Calculated properties

| crystal | space group | system | functional | frequency below which phonons contribute 50% of κ$_L$ in 100 nm grains [cm-1] | frequency below which phonons contribute 90% of κ$_L$ in 100 nm grains [cm-1] |
|---|---|---|---|---|---|
| SrMn$_2$(PO$_4$)$_2$ | R$\bar{3}$, No. 148 | for T = 300 K | r2SCAN+U | 104 | 511 |
| CdGa2SnAs4 | I-42m | at 300 K | r2SCAN+rVV10 | 58 | 133 |